At the AM05 level, AlAgGeO₄ (I4̄, #82) shows a calculated direct gap Eg,dir of 2.108 eV.
According to AM05, ScZrNi2 (Fm-3m) has an E_form of -0.4 eV atom⁻¹.
According to rVV10, ZrVI6 (P-31m) (at 4 GPa) (remark: not the ground state) has a max. atomic spin moment ms of 2.216 Bohr magnetons.
According to r2SCAN+D3(BJ)-ATM, AlSr₃O₄F (I4/mcm, #140) has a lowest optical-branch frequency at the BZ center (negative for an imaginary mode) of 79.31 cm⁻¹, a relative permittivity εr (electronic contribution, averaged over directions) of 3.199, a long-wavelength index of refraction (isotropic average) of 1.789 and an extraordinary minus ordinary refractive index of -0.007.